crystal; symmetry; system; theory; remark; result
In2PSb; P3m1; at 3 GPa; LDA; -; density of states within about 0.2 eV of the Fermi level 0.050 states/eV per atom
Pt4Pd; C2/m; -; PBE; -; density of states within about 0.2 eV of the Fermi level 1.812 states/eV per atom
Au2Ag3Cu3; P4mm; -; LDA; -; computed band gap 0.00 eV
LaBi2FeO6; R3; -; PBE; doubtful; electron effective mass 4.38 m_e
TiSiC2; P63mc; -3% strain applied along the [1-100] axis; PBE; -; mean transverse strain 0.858 %
half-Heusler VFeSb; -; -; MS2; -; electron effective mass 0.62 m_e
TiW2Ta2; Cm; uniaxially strained by -3.6% along [001], zero transverse strain; PBE; -; "mean distance to the nearest neighbour 2.712 Å; shortest distance from W to its first shell of neighbours 2.712 Å; longest distance from W to its first shell of neighbours 3.285 Å"
HgZn7Se4S4; Pm; (001) in-plane biaxial strain of +2%; PBEsol; -; hole mass (harmonic mean over directions) 0.311 m_e